CdZn3O4 in Cm (+2% uniaxial strain along [100]) was studied in RPBE, where its harmonic average of the effective mass of holes over crystal directions equals 0.283 m0.

Within GGA-PBE, LuV2Fe10 in Immm is found to have a net spin moment of 1.3 μB/atom. As measured, LuV2Fe10 (ThMn12 type, I4/mmm) has a saturation moment per atom of 1.192 μB (4.2 K).

Within r2SCAN meta-GGA, TaNb2WO8 in P-1 (uniaxially strained by -3% along [010], zero transverse strain) (remark: doubtful) is found to have an energy relative to the unstrained structure of 14.26 meV atom⁻¹.

A sheet of cadmium(II) chloride (CdCl2) was studied in HSE06 hybrid DFT, where its calculated VBM–CBM gap equals 5.0 eV.

InGa3Se3S in P3m1 (3 GPa) was studied in PBE+D3(BJ), where its change in cell volume equals -7.433 %.

Within GGA-PBEsol, ScHfCu2 in P4/mmm is found to have a lattice constant a of 3.195 Å, a c-axis length of 6.459 Å, a D_calc of 8.827 g cm⁻³, a mean nearest-neighbor separation of 2.760 Å, a d_min(Cu–first shell) of 2.742 Å and a longest Cu bond length in the first coordination shell of 3.351 Å.

Within DFT-LDA, Sc2ZrAs2S2 in Pmmm is found to have a density of states within about 0.2 eV of the Fermi energy of 0.390 states/eV per atom.

Within MACE-MPA-0 (machine-learned potential), HfSn2SiO8 in Cmmm is found to have a lowest ω_opt(Γ) (< 0 if imaginary) of 114.8 cm⁻¹.

Within SevenNet-0 (machine-learned potential), MnPtNi2 in Pmm2 (-2.4% (010) biaxial strain) is found to have an average volume per atom of 12 Å³/atom.

Within Tersoff (force field), Ge2Si3 in C2/m (-2.4% biaxial strain in the (001) plane) is found to have an energy relative to the unstrained structure of 12.37 meV atom⁻¹ and an average in-plane normal stress (+ tensile, − compressive) of -3.998 GPa.

manganese disulphide (MnS2) in R-3m was studied in rev-vdW-DF2, where its density of states within about 0.2 eV of the Fermi energy equals 0.461 states/eV per atom, its Fermi-surface average of v_F equals 2.439 10⁵ m/s, its near-E_F spin polarization equals -11.62 %, its largest atomic spin magnetic moment equals 2.713 μ_B, its Drude plasma energy ħω_p averaged over directions equals 2.108 eV and its intraband plasma frequency ω_p (E ∥ ab) equals 2.508 eV. As measured, MnS2 (Pa-3) has an ordered moment of 5 μB (for Mn, 4.2 K).

EuSrSeTe in R3m (-4.5% [0001] uniaxial strain) was studied in SCAN, where its Fermi-surface average of v_F equals 1.350 10⁵ m/s and its largest atomic spin magnetic moment equals 6.654 μ_B.

Within GGA-PBEsol, CaCu2SnSe4 in I-4 is found to have an E_f of -0.6 eV/atom.

Within GGA-PBE, ScPO4 in I-4 (+1.6% biaxial strain in the (001) plane) (remark: doubtful) is found to have an electron effective mass of 8.25 m0.

Within HSE06 hybrid DFT, BaAl2TiO6 in P4/mmm (1.5 GPa) is found to have a calculated minimum direct energy gap of 1.798 eV.

Within PET-OMAD-S (machine-learned potential), Ti2HfCN2 in P3m1 is found to have a lowest ω_opt(Γ) (< 0 if imaginary) of 92.20 cm⁻¹.

vacancy-ordered double perovskite caesium hexachloroplumbate(IV) in Fm-3m (uniaxially strained by +2.25% along [111], zero transverse strain) was studied in GGA-PBE, where its energy relative to the unstrained structure equals 0.445 meV atom⁻¹ and its uniaxial tensile stress (negative in compression) equals 0.297 GPa.

Ru2Cu5Al5 in R3 was studied in GGA-PBE, where its lattice constant a equals 4.685 Å, its c-axis length equals 25.76 Å, its D_calc equals 6.661 g cm⁻³, its mean nearest-neighbor separation equals 2.540 Å, its d_min(Ru–first shell) equals 2.506 Å and its longest Ru bond length in the first coordination shell equals 2.788 Å.

HgZn5Te6 in Cm (-1% (100) biaxial strain) was studied in GGA-PBEsol, where its average volume per atom equals 29 Å³/atom.

CsRb3H4 in Pm-3m (+0.75% [110] uniaxial strain) was studied in PET-OMat-S+D3(BJ) (machine-learned potential), where its average volume per atom equals 28 Å³/atom.

Mn3S2Se in I-4m2 (-2.4% (001) biaxial strain) was studied in DFT-LDA (remark: not the ground state), where its density of states within about 0.2 eV of the Fermi energy equals 0.228 states/eV per atom, its near-E_F spin polarization equals -28.02 % and its largest atomic spin magnetic moment equals 4.792 μ_B.

Within revTPSS, W2MoO9 in Cmmm (remark: doubtful: the gap is so narrow that the bands may be inverted) is found to have an electron effective mass of 0.21 m0.

Ga2InP2As in Imm2 was studied in PET-OMat-S (machine-learned potential), where its Hill-averaged shear modulus G_H equals 37.72 GPa and its E_VRH equals 94.50 GPa.

Within r2SCAN meta-GGA, NaNiMn3O8 in Cm is found to have a largest atomic spin magnetic moment of 3.000 μ_B.